Q: What does r²SCAN molecular dynamics give for one impact of a neutral 5 eV Cl atom on amorphous SiO2 with 1.4 free OH per nm² (incident along the normal, aimed at a point 0.1 Å from the highest Si atom, on a line that passes 1.28 Å from O at the top and 1.96 Å from H 0.1 Å above the top, slab at 0 K, depths below the host's highest atom, negative above it) (remark: the total energy wasn't well conserved; one trajectory, not a mean; a learned potential made the glass)?
A: The slab kinetic energy at 118.3 fs is 1.90 eV, the slab kinetic energy at 158.6 fs is 2.48 eV, the slab kinetic energy at 239.6 fs is 2.40 eV, the slab kinetic energy at 280.1 fs is 2.19 eV, the slab kinetic energy at 320.6 fs is 2.21 eV and the slab kinetic energy at 401.6 fs is 1.68 eV.

Q: What does RPBE at r²SCAN's lattice give for the V_O–Be_Ga center in beta-Ga2O3 (space group C2/m) (charge +1, at a 4-fold site of Ga and a 3-fold site of O, Cs symmetry, local vibrational mode: the 2nd highest of 2) (remark: its lab check passed, but had no case like this)?
A: The harm. freq. is 932 cm⁻¹.

Task: estimate the ωB97M-V//ωB97X-D3(BJ) result for the reactant complex of the gas-phase insertion MoBr4 + SiH2 → Mo(SiH2Br)Br3 (triplet) (remark: not checked against measurements).
Answer: enthalpy relative to the separated reactants at 298 K -102.3 kJ mol⁻¹

Q: What does GGA-PBEsol give for a 6-atom Pt cluster on β-Si3N4(10-10) with 4.5 NH2 and 4.5 NH per nm² (most favorable adsorption geometry found, cluster unreacted with the surface) (remark: the same calculation in r2SCAN+rVV10 missed its lab check; a lower flat form between the capping groups may have been missed; rests on an intact structure that is metastable against reacting with the surface; the program warned about an electronic state; the flat form isn't level)?
A: The cluster binding energy per atom with respect to atoms in vacuum (> 0 if bound) is 4.66 eV.